DFT results

Q: What does hybrid DFT (HSE06) give for Mg₂AgHg₃ in R3̄m?
A: The volume is 21.9 Å³/atom.

Q: What does rVV10 give for Ni₃SeO₅ in R3?
A: The volume is 13.1 Å³/atom.